compound & space group & functional & magnetic moment [μB per atom] \\
\hline
ZnV & P4/mmm, tetragonal & r²SCAN & 0.00 \\
Zn4RuNi5 & P4/mmm, tetragonal & r²SCAN & 0.06 \\
CoBa2F6 & P-1, triclinic & r2SCAN+U & 0.00 \\
InBa5 & P4/mmm, tetragonal & r²SCAN & 0.00 \\